First-principles data

| crystal | symmetry | system | functional | lattice constant a [Å] | lattice constant b [Å] | lattice constant c [Å] | density [g/cm³] | mean distance to the nearest neighbour [Å] | shortest distance from O to its first shell of neighbours [Å] |
|---|---|---|---|---|---|---|---|---|---|
| Pb3HfNb2O9 | Cmmm | biaxially strained by +1% in the (100) plane | DFT (LDA) | 5.656 | 17.23 | 4.072 | 9.459 | 2.171 | 1.983 |